Computed values

According to LDA, a 2D sheet of monoclinic HgPBr (Cm, monoclinic) (3L) (remark: doubtful) has an electron affinity χ of 3.66 eV.
According to GGA-PBEsol, a film with its surfaces parallel to the (110) planes of SnSe (≈11-Å-thick layer) has a cell parameter a of 4.205 Å, a lattice constant b of 5.947 Å, a ⟨dNN⟩ of 2.857 Å and a thickness excluding van der Waals radii of 8.149 Å.